First-principles data

With r²SCAN, we obtain for Cd<sub>5</sub>S<sub>2</sub>Se<sub>2</sub>Te (R3m, rhombohedral) a computed energy gap of 0.00 eV.

Calculations on LiSeSbS (Pm, monoclinic) (under +1.5% shear between [001] and [010]) with r²SCAN (remark: doubtful: the k-points may have missed a band edge, or a crossing of bands) yield a computed energy gap of 0.28 eV.

Calculations on Tl<sub>2</sub>SCl<sub>6</sub> (Immm, orthorhombic) with HSE yield a computed energy gap of 2.98 eV.

Calculations on Zn4SSe2Te (Cmmm) with r²SCAN yield a computed energy gap of 0.00 eV.

With GGA-PBEsol, we obtain for CuSnAsSe (R3m) (on the lattice of CuGeAsSe) a computed energy gap of 0.00 eV.

With r²SCAN, we obtain for Ga<sub>3</sub>BP<sub>4</sub> (R3m, rhombohedral) (-1% strain applied along the [0001] axis) a computed energy gap of 0.97 eV.

With HSE06+D3(BJ), we obtain for C<sub>5</sub>Bi<sub>4</sub> (R3c, rhombohedral) a computed energy gap of 0.00 eV.

With DD-r2SCANH, we obtain for HgBeC4N4S4 (I-4) a computed energy gap of 4.89 eV.